First-principles data

crystal, space group, system, theory, remark, result
Ga₅AlAs₄Sb₂, P3m1, +2.4% isotropic strain within the (0001) plane, PBEsol, -, "energy relative to the unstrained cell 11.64 meV/atom; mean in-plane stress, positive in tension 3.133 GPa"
Pb₃SnS₄, C2/c, "-1.5% strain along the [001] axis, no transverse cell relaxation", PBEsol, -, "energy relative to the unstrained cell 1.944 meV/atom; uniaxial stress, positive in tension -1.595 GPa"
FeCoNi₂, I4/mmm, +1.2% isotropic strain within the (001) plane, PET-OMat-S (machine-learned potential), -, "energy relative to the unstrained cell 2.555 meV/atom; mean in-plane stress, positive in tension 2.988 GPa"
Ga4SnSb2Te, Fmm2, +2.4% biaxial strain in the (001) plane, r2SCAN+D3(BJ), -, "energy relative to the unstrained cell 7.719 meV/atom; mean in-plane stress, positive in tension 1.734 GPa"
VS₂ (vanadium disulfide), P4₂/mnm, applied [001]–[110] shear of +3.38%, PET-MAD-S 1.6 (machine-learned potential), -, energy relative to the unstrained cell 4.850 meV/atom; shear stress 2.604 GPa
Co₂NiAg₃, P3m1, "+2% (0001) biaxial strain, out-of-plane dimension fixed", MACE-MPA-0 (machine-learned potential), -, "energy relative to the unstrained cell 10.78 meV/atom; mean in-plane stress, positive in tension 5.481 GPa"
SnPbSeTe, P4/nmm, -1.5% isotropic strain within the (001) plane, rev-vdW-DF2, doubtful, energy relative to the unstrained cell 6.042 meV/atom
V2Ru4ZnSi, P4/nmm, +1.5% biaxial strain in the (100) plane, MACE-MPA-0 (machine-learned potential), -, "energy relative to the unstrained cell 7.357 meV/atom; mean in-plane stress, positive in tension 5.643 GPa"
IrCu₄Ag, P3m1, +3% [112̄0] uniaxial strain, HSE06, -, "energy relative to the unstrained cell 6.337 meV/atom; uniaxial stress, positive in tension 5.070 GPa"
Mo₂Cr₂C₃, C2/m, "+1.5% strain along the [010] axis, no transverse cell relaxation", SevenNet-l3i5 (machine-learned potential), -, "energy relative to the unstrained cell 1.920 meV/atom; uniaxial stress, positive in tension 3.741 GPa"
K₂SrCd₂Te₄, C2/m, -0.8% isotropic strain within the (010) plane, PET-OMat-S (machine-learned potential), -, "energy relative to the unstrained cell 0.524 meV/atom; mean in-plane stress, positive in tension -0.275 GPa"
Co₃Ni₄, R3, applied [11̄00]–[0001] shear of +3%, PET-OMat-S (machine-learned potential), -, energy relative to the unstrained cell 2.649 meV/atom; shear stress 2.646 GPa
CuAl₂S₃I, Cm, +4.5% [100] uniaxial strain, PET-MAD-S 1.6 (machine-learned potential), -, "energy relative to the unstrained cell 10.45 meV/atom; uniaxial stress, positive in tension 3.317 GPa"
CdHg₃STe₃, Amm2, "+2% (001) biaxial strain, out-of-plane dimension fixed", r2SCAN, -, "energy relative to the unstrained cell 6.864 meV/atom; mean in-plane stress, positive in tension 1.671 GPa"
ordered Hf₀.₂Ti₀.₈N, I4/mmm, +2.25% [110] uniaxial strain, PET-MAD-S 1.6 (machine-learned potential), -, "energy relative to the unstrained cell 7.425 meV/atom; uniaxial stress, positive in tension 10.18 GPa"
ordered InTe₀.₅Se₀.₅, Fmmm, -0.75% isotropic strain within the (010) plane, r2SCAN, -, "energy relative to the unstrained cell 0.674 meV/atom; mean in-plane stress, positive in tension -0.452 GPa"
Ti3InN, Pm-3m, -2.4% uniaxial strain along [001], WC, -, "energy relative to the unstrained cell 1.376 meV/atom; uniaxial stress, positive in tension -2.332 GPa"
Co₈NiAg, P3m1, +2% isotropic strain within the (112̄0) plane, SevenNet-0 (machine-learned potential), -, "energy relative to the unstrained cell 7.458 meV/atom; mean in-plane stress, positive in tension 5.019 GPa"
Mg₃S₂Te, P3̄m1, -3% [112̄0] uniaxial strain, r2SCAN, -, "energy relative to the unstrained cell 7.032 meV/atom; uniaxial stress, positive in tension -3.770 GPa"
Nb₂RuIrO₈, Imm2, +1.5% isotropic strain within the (001) plane, r2SCAN, doubtful, energy relative to the unstrained cell 5.706 meV/atom
TiNiGe, P6̄2m, +0.8% isotropic strain within the (101̄0) plane, PET-MAD-S 1.6 (machine-learned potential), -, "energy relative to the unstrained cell 1.454 meV/atom; mean in-plane stress, positive in tension 2.049 GPa"
InSbSSe₂, P3m1, +1% [112̄0] uniaxial strain, LDA, -, "energy relative to the unstrained cell 0.440 meV/atom; uniaxial stress, positive in tension 0.699 GPa; hole mass (harmonic mean over directions) 0.470 m_e; median energy of the optical transitions 2.874 eV"
Au₈Ag₃, C2/m, +3% isotropic strain within the (001) plane, PBEsol, -, "energy relative to the unstrained cell 9.717 meV/atom; mean in-plane stress, positive in tension 2.467 GPa"
TiPt₂Al, P4/mmm, "-3% (001) biaxial strain, out-of-plane dimension fixed", PET-MAD-S 1.6 (machine-learned potential), -, "energy relative to the unstrained cell 36.88 meV/atom; mean in-plane stress, positive in tension -14.42 GPa"
Co₃PdNi₄, C2/m, -1% isotropic strain within the (100) plane, EAM (force field), -, "energy relative to the unstrained cell 1.324 meV/atom; mean in-plane stress, positive in tension -1.891 GPa"
Fe₂PtNi₅, Cmmm, +1.5% isotropic strain within the (001) plane, CHGNet 0.3.0 (machine-learned potential), -, "energy relative to the unstrained cell 1.391 meV/atom; mean in-plane stress, positive in tension 1.165 GPa"
SnGe₄Si₇, P3m1, "+3% (0001) biaxial strain, out-of-plane dimension fixed", PET-OMat-S (machine-learned potential), -, "energy relative to the unstrained cell 20.57 meV/atom; mean in-plane stress, positive in tension 4.519 GPa"
Pd₂Ni₃In₂, C2/m, applied [100]–[010] shear of +4.5%, CHGNet 0.3.0 (machine-learned potential), -, energy relative to the unstrained cell 3.514 meV/atom; shear stress 1.698 GPa
CoSn₂ (cobalt distannide), I4/mcm, -1.5% [001] uniaxial strain, MACE-MPA-0 (machine-learned potential), -, "energy relative to the unstrained cell 1.918 meV/atom; uniaxial stress, positive in tension -2.232 GPa"
As2Se3, C2/m, "+2% uniaxial strain along [010], other dimensions held", rev-vdW-DF2, -, "energy relative to the unstrained cell 2.858 meV/atom; uniaxial stress, positive in tension 1.981 GPa"
Sc₂TaNbO₈, Pnc2, "+2.4% (001) biaxial strain, out-of-plane dimension fixed", PBEsol, doubtful: two programs disagree under PBEsol, energy relative to the unstrained cell 17.66 meV/atom
MgCd₃SeTe₃, P3m1, "-3.6% (0001) biaxial strain, out-of-plane dimension fixed", LDA, -, "energy relative to the unstrained cell 32.50 meV/atom; mean in-plane stress, positive in tension -4.429 GPa"